C-doped Σ11 (113)[1-10] symmetric tilt grain boundary in fcc Rh, one solute atom per 0.84 nm²
functional: RPBE
remark: the same calculation in r2SCAN missed its lab check
segregation energy from interstitial solution in bulk rhodium to the energetically most favourable site (negative if bound): -0.23 eV